First-principles data

HSE06 on r2SCAN geometries run on WN in Pm-3m, cubic, Ni hopping between interstitial positions (remark: not checked against measurements; a lower path may be missing; a hybrid on so coarse a k-mesh is unreliable in a metal) finished: barrier to long-range 3D migration = 7.23 eV
r2SCAN ΔSCF on r2SCAN+rVV10 geometries run on bare RuAl(110), C atom (bonded to H, 2 C and Ru, and to Ru of the surface; one of 2 alike) of intact adsorbed RuCp2, coverage 1.00 per nm² (remark: not checked against measurements; at best metastable, as a reacted form is lower) finished: work-function-corrected C 1s BE shift (adsorbate-free surface Φ added) relative to C bonded to H, 2 C and Ru in gas-phase Ru(C5H5)2 = -0.47 eV, initial-state part of the C 1s shift (relative to C bonded to H, 2 C and Ru in gaseous RuCp2, after adding the adsorbate-free surface's work function) = 1.70 eV, final-state (screening) part of the C 1s shift (relative to C bonded to H, 2 C and Ru in gaseous RuCp2, after adding the adsorbate-free surface's work function) = -2.17 eV
HSE run on bixbyite In2O3, Ag_In, 24d Wyckoff site with 6 oxygen neighbors, average site–O distance 2.19 Å finished: emission linewidth at 300 K for electron capture by the +1 charge state = 0.55 eV
r2SCAN+rVV10 run on α-cristobalite SiO2(101) surface with 4.9 single silanol groups per nm², band of the O-H stretch of hydrogen-bonded OH bonded to Hf and Si (one mode per cell) at the reacting site before the step O-HfCl3* + H2O → O-HfCl2(OH)* + HCl (earlier: HfCl4 binds at O-H and loses Cl as HCl), 1.6 nm² surface cell finished: mean bond length ⟨r⟩ of the stretching bonds = 0.978 angstrom, Cartesian interatomic force constant along the bond = 42.9 eV/Å², hydrogen-bonded H···O separation = 2.15 angstrom
GGA-PBEsol run on h-RuZrAs, after r2SCAN structural relaxation finished: ballistic conductance per unit area across the (0001) plane = 0.734 ×10¹⁵ S/m², ballistic conductance per unit area across the (10-10) plane = 0.272 ×10¹⁵ S/m², ballistic conductance per unit area across the (11-20) plane = 0.271 ×10¹⁵ S/m², ballistic conductance per unit area across the (10-11) plane = 0.633 ×10¹⁵ S/m²
r²SCAN run on a-InGaZnO (In:Ga:Zn = 1:2:1), O atom (bonded to 1 In and 2 Ga; 3.72 Å from the defect) at an O vacancy holding one H (charge +1; as H on metal; the missing O was bonded to 1 In and 2 Ga; nearest metals Ga at 1.9 Å, In at 2.0 Å, Ga at 2.9 Å, In at 3.1 Å and Zn at 3.3 Å) (remark: such values missed their lab check; a learned potential made the glass; includes a lasting rearrangement of the glass) finished: oxygen-17 quadrupolar coupling C_Q = 6.09 MHz, EFG tensor asymmetry = 0.26
r2SCAN+rVV10//rev-vdW-DF2 run on Ru(EtCp) adsorbed on Ru(10-15) (remark: the same calculation in rev-vdW-DF2 missed its lab check) finished: ΔEf (vs. Ru(s), CH4(g), H2(g)) = 4.83 eV
PBEsol ΔSCF on HSE06 geometries run on amorphous InGaZnO4 with an amorphous SiO2 overlayer (model #2), O atom (bonded to 1 H at 0.97 Å, 2 Zn at 1.99 to 2.02 Å and 1 In at 2.28 Å; bonded to the added H; 1.0 Å into the amorphous InGaZnO4 from the interface) at interstitial H (charge +1; 0.1 Å into the amorphous InGaZnO4 from the interface) in a stack (remark: atoms' shifts narrowly missed their lab check; one small model of the interface) finished: O 1s BE shift vs. the same atom without the defect = 2.89 eV, O 1s core-level shift in the initial-state approximation, with respect to the same atom in the absence of the defect = 2.19 eV, final-state (screening) contribution to the O 1s binding energy shift relative to the same atom in the defect-free structure = 0.70 eV
PBE0-D3(BJ) run on gas-phase reaction SiH3(tBu) → SiH3 + tBu finished: bond dissociation enthalpy at 298 K = 308.5 kJ/mol, ΔS of reaction at T = 298 K and p = 1 bar = 189 J/(mol K)
r2SCAN+rVV10 run on Si(100)-(2×1), with one NH2 and one H on each dimer, and every NH2 on the same side of the row, reaction Si-H* + SiMe3(NMe2) → Si-SiMe3* + HNMe2 (SiMe3(NMe2) = (dimethylamino)trimethylsilane), 1.18 nm² cell (remark: not checked against measurements) finished: ΔEr for forming the adsorbed products from the non-interacting reactants = -0.28 eV, reaction energy between isolated reactants and isolated products = 0.09 eV, desorption energy of the gaseous by-product = 0.37 eV
PBE0-D3(BJ)//ωB97X-D3(BJ) run on RhBr⁻ formation by electron attachment to gas-phase RhOBr with loss of a neutral oxygen atom (remark: not checked against measurements) finished: thermochemical threshold Eth(0 K) = 2.14 eV
scalar-relativistic ωB97M-V run on isolated system of one neutral technetium atom and one neutral silver atom, energies in the center-of-mass system, collision at zero impact parameter, lowest state found (remark: not checked against measurements) finished: distance of closest approach at 1 eV = 2.074 angstrom, distance of closest approach at 3 eV = 1.939 angstrom, distance of closest approach at 10 eV = 1.705 angstrom, distance of closest approach at 30 eV = 1.443 angstrom, distance of closest approach at 100 eV = 1.159 angstrom, distance of closest approach at 300 eV = 0.922 angstrom
ωB97M-V/C-PCM//B3LYP-D4 run on aqueous cleavage of the Si-O bond of Si(OH)2-O in the ring Si(OH)2O(SiH2O)2 (a cluster model of strained SiO2) by water (helped by H3PO4), 3 extra explicit H2O, [etchant] = 1 M, associative pathway (remark: this method missed its lab check) finished: Gibbs free energy of the reactant complex relative to the separated reactants at 25 °C = 37.8 kJ/mol, first transition-state free energy referenced to the reactants at infinite separation (silicon–oxygen bond formation, 25 °C) = 70.2 kJ/mol, free-energy difference at 25 °C (first intermediate, an adduct, minus separated reactants) = 68.3 kJ/mol, Gibbs free energy of the second intermediate (adduct) relative to the separated reactants at 25 °C = 73.6 kJ/mol, ΔG(TS3, Si–O cleavage + H transfer) vs. separated reactants at 25 °C = 88.5 kJ/mol, ΔG of the product complex vs. separated reactants (25 °C) = 15.9 kJ/mol
transition-state theory on r2SCAN+rVV10 run on bare TiN(100) slab, reaction ethanedithiol → C2H5S2* + H* (by S-H scission, on the surface's metal atoms; ethanedithiol = 1,2-ethanedithiol), lateral cell area 1.16 nm², under 10 Pa of gas (remark: this method missed its lab check on sticking probabilities; a structure isn't fully relaxed; its electronic state is in doubt; with estimated vibrations) finished: Arrhenius activation energy of the reaction from the adsorbed state at 250 °C = 0.47 eV, log10 of the attempt frequency for reaction from the adsorbed state in s⁻¹ at 250 °C = 12.5, decadic logarithm of the rate coefficient in s⁻¹ for reaction out of the adsorbed state at 250 °C = 7.9
LAK on r2SCAN geometries run on low-density amorphous InGaZnO4 (4.75 g/cm³), Zn atom (with a share of the trapped electrons; neighbours O at 1.93, 2.00 and 2.00 Å; nearest metal In at 2.49 Å; 2.43 Å from the defect) at interstitial H (charge -1; as a hydroxyl; nearest metals Zn at 2.4 Å, In at 2.7 Å, In at 2.8 Å, Zn at 2.9 Å and In at 2.9 Å) (remark: such values missed their lab check; a learned potential made the glass; metals trap two of the electrons, and in HSE06 such forms are almost never as stable as charge +1; includes a lasting rearrangement of the glass) finished: ⁶⁷Zn NMR quadrupolar coupling parameter C_Q = -17.0 MHz, EFG tensor asymmetry = 0.39
r²SCAN run on a-InGaZnO (In:Ga:Zn = 1:1:2), O atom (bonded to 1 Ga and 2 Zn; 3.25 Å from the defect) at an O vacancy (charge 0; the missing O was bonded to 1 Ga and 2 Zn; nearest metals Ga at 1.5 Å, Zn at 1.6 Å, Zn at 2.0 Å, Zn at 3.5 Å and Zn at 3.6 Å) (remark: not checked against measurements; a learned potential made the glass; with the core hole its sign may differ) finished: initial-state oxygen 1s core-electron binding energy minus its mean value in the film without defects = -0.08 eV, O 1s binding energy shift without final-state effects, relative to the same atom in the absence of the defect = -0.13 eV